GGA-PBE predicts that an atomically thin sheet of ordered Hf0.5Zr0.5TaSe4 has a ΔE_mix vs. isostructural 2D HfTaSe4 and 2D ZrTaSe4 of 0.018 meV/atom.